Simulation summary

formula; space group; functional; cell volume per atom [Å^3/atom]
trigonal Sb5Te4; No. 164; r2SCAN+rVV10; 31.6
hexagonal MoVTiB6; No. 183; r²SCAN; 8.3
monoclinic Bi3SbS6; No. 12; r²SCAN; 28.8
monoclinic Bi6LaSr7Br2; No. 8; r2SCAN+rVV10; 37.0
cubic Rb2GeBr6; No. 225; r2SCAN+rVV10; 31.1
K11Bi5O11; Cm; r2SCAN+rVV10; 21.7
cubic PtGeTe; No. 198; r2SCAN+rVV10; 20.6
tetragonal W2TaCsN6; No. 88; r²SCAN; 21.5